According to DFT (LDA), Mg2SiO4 (space group P-3m1, No. 164) (at a pressure of 7.5 GPa) (remark: doubtful: it includes the strain energy of another functional's geometry) has a ΔH relative to Pnma of 61.80 meV/atom.